First-principles data

## TiP-type HfP
r²SCAN results
bulk modulus K: 153 GPa

## YIn3S6 in P2_1/m
r²SCAN results
formation energy per atom: -1.14 eV atom⁻¹

## Li8NpTe6 in R-3
r2SCAN+rVV10 results
occupation n_6d per Np atom: 2.4
occupation n_5f per Np atom: 4.0
normalized first moment of the occupied Np 5f projected density of states about the VBM: -0.75 eV
occupation n_5s per Te atom: 1.7
normalized first moment of the occupied Te 5s projected density of states about the VBM: -9.78 eV
occupation n_5p per Te atom: 5.0

## PdPtAg4 in Pmmm
r²SCAN results
occupation n_4d per Pd atom: 9.5
occupied Pd 4d band center relative to the Fermi level: -2.04 eV
occupation n_5d per Pt atom: 9.3
occupied Pt 5d band center relative to the Fermi level: -2.25 eV
occupation n_4d per Ag atom: 9.9
occupied Ag 4d band center relative to the Fermi level: -4.51 eV

## Ru2AlGe in Pmma
r²SCAN results
ħω_p: 5.88 eV
rms band velocity at the Fermi level: 5.93 ×10⁵ m/s
resistivity–mean free path product (ρλ): 10.3 ×10⁻¹⁶ Ω m²
ħω_p,min: 5.17 eV
largest intraband plasma frequency: 6.28 eV
ρλ along the most favorable axis: 9.36 ×10⁻¹⁶ Ω m²

## SrLaTi2O6 in I-42m
r2SCAN+U results
electric field gradient Vzz at Sr: -4.37 ×10²¹ V/m²
EFG asymmetry parameter η at the Sr site: 0.00
magnitude of CQ(Sr): 32.2 MHz
highest ν_NQR(Sr): 5.37 MHz
electric field gradient Vzz at La: -11.4 ×10²¹ V/m²
EFG asymmetry parameter η at the La site: 0.00

## ordered Hf0.5Zr0.5Si in Pmc2_1
HSE results
calculated band-gap energy (incl. SOC): 0.00 eV

## Mg8Ag2In in Imm2
r²SCAN results
spectral extent of optical hyperbolicity: 0.00 eV
average interband ε₂ between 800 and 2500 nm: 59

## Sc8PdGa2 in C2/m
r²SCAN results
electric field gradient Vzz at Pd: -4.85 ×10²¹ V/m²
EFG asymmetry parameter η at the Pd site: 0.03
magnitude of CQ(Pd): 77.3 MHz
highest ν_NQR(Pd): 23.2 MHz
electric field gradient Vzz at Ga: 3.81 ×10²¹ V/m²
EFG asymmetry parameter η at the Ga site: 0.23

## ScGe2 in I4_1/amd
r²SCAN results
ħω_p: 5.02 eV
rms band velocity at the Fermi level: 6.72 ×10⁵ m/s
resistivity–mean free path product (ρλ): 14.1 ×10⁻¹⁶ Ω m²
ħω_p,min: 2.96 eV
largest intraband plasma frequency: 5.78 eV
ρλ along the most favorable axis: 10.9 ×10⁻¹⁶ Ω m²

## Zr4TaZn3 in P4/mmm
r²SCAN results
ħω_p: 3.28 eV
rms band velocity at the Fermi level: 3.43 ×10⁵ m/s
resistivity–mean free path product (ρλ): 16.9 ×10⁻¹⁶ Ω m²
ħω_p,min: 1.67 eV
largest intraband plasma frequency: 3.83 eV
ρλ along the most favorable axis: 12.7 ×10⁻¹⁶ Ω m²

## SrScPt2Zn in I-4m2
r²SCAN results
L* (CIELAB colour): 70
color coordinate a*: 3
CIE b*: 0.00
chroma (C*ab): 3

## Nb2AuSn in P4/mmm
r²SCAN results
volume per atom: 18.4 Å³ per atom

## VS3 in P21/m
r2SCAN+rVV10 results
mean atoms-in-molecules (AIM) charge on V: 1.55 e
mean atoms-in-molecules (AIM) charge on S: -0.52 e

## Na3TiF8 in Cmcm
HSE results
calculated minimum direct band gap: 4.38 eV

## CaAu2Sn2 in P4/nmm
r²SCAN results
interband imaginary permittivity ε″ at 0.5 eV: 66
interband imaginary permittivity ε″ at 0.75 eV: 34
interband imaginary permittivity ε″ at 1 eV: 20
interband imaginary permittivity ε″ at 1.25 eV: 28
interband imaginary permittivity ε″ at 1.5 eV: 14
interband imaginary permittivity ε″ at 2 eV: 13

## BaAu2SiSe4 in I222
r2SCAN+rVV10 results
calculated energy gap: 0.90 eV

## HfZrTiNi2Pd2As4 in Pm
r²SCAN results
average Bader volume of Hf: 13.5 Å^3
average Bader volume of Zr: 13.4 Å^3
average Bader volume of Ti: 10.7 Å^3
average Bader volume of Ni: 12.5 Å^3
average Bader volume of Pd: 18.3 Å^3
average Bader volume of As: 20.6 Å^3

## LiIO3 in P6_3
r²SCAN results
modulus of rigidity (G): 23.8 GPa
Young's modulus: 58.6 GPa
lateral contraction ratio ν: 0.23
D_calc: 4.52 g/cc
K: 34.3 GPa
A^U: 0.53
experiment: shear modulus = 22.4 GPa, Young's modulus = 55 GPa, Poisson's ratio = 0.232 (hexagonal, 293 K, Hill average from single-crystal elastic constants, ultrasonic pulse), density = 4.502 g/cm³ (305 K), bulk modulus = 33.5 GPa

## RbBe2MnCl8 in P-1
HSE results
calculated energy gap: 1.07 eV

## BaCu2(PO4)2 in P-1
r2SCAN shifted to the HSE06 gap results
refractive index n at 60° from [010] (λ = 589 nm): 1.72
refractive index at 589 nm at 17° to the c axis: 1.80
n (λ = 589 nm, E at 30° to a): 1.86

## C4H4BrKN2O3 in P2_1/c
HSE results
calculated energy gap: 4.49 eV

## Ba7SrTi8O24 in I4mm
r²SCAN results
conduction-band effective mass parallel to the ab plane: 0.48 mₑ
electron effective mass me* along the c direction: 13 mₑ

## CsLiB2Br8 in R-3
r2SCAN+rVV10 results
hole effective mass mh* in the (001) plane: 5.7 mₑ
hole effective mass along the c axis: 4.3 mₑ

## KMnPuCl6 in P-31c
r2SCAN+U+rVV10 shifted to the HSE06 gap results
n(E ⊥ c) at 589 nm: 1.68
n (E ∥ c, λ = 589 nm): 1.64

## Ba3Pd4Sn2 in C2/m
r²SCAN results
interband imaginary permittivity ε″ at 0.5 eV: 46
interband imaginary permittivity ε″ at 0.75 eV: 27
interband imaginary permittivity ε″ at 1 eV: 20
interband imaginary permittivity ε″ at 1.25 eV: 17
interband imaginary permittivity ε″ at 1.5 eV: 13
interband imaginary permittivity ε″ at 2 eV: 12

## PbCrReO6 in P312
r2SCAN+U results
conduction-band effective mass parallel to the ab plane: 3.8 mₑ
electron effective mass me* along the c direction: 0.95 mₑ

## Cs4ReO5 in I4
r2SCAN+rVV10 shifted to the HSE06 gap results
calculated absorption threshold measured from the band-gap energy: 0.05 eV
energy at which direct absorption first reaches 10 per micrometre: 2.10 eV
direct optical absorption coefficient α at λ = 589 nm: 11 per μm
theoretical maximum power conversion efficiency of a 0.5 μm thick solar cell from direct absorption: 15.5 %

## Mg3Ag6Al2 in P-1
r²SCAN results
formation energy per atom: -0.09 eV atom⁻¹

## RaSiN2 in Cmce
r²SCAN results
calculated energy gap: 3.24 eV

## Nb13Pd3 in Amm2
r²SCAN results
Nb 4d partial density of states at the Fermi level per eV per Nb atom: 0.81
Pd 4d partial density of states at the Fermi level per eV per Pd atom: 0.37

## Hf3NiRh2Al3 in P-62m
r²SCAN results
formation energy per atom: -0.84 eV atom⁻¹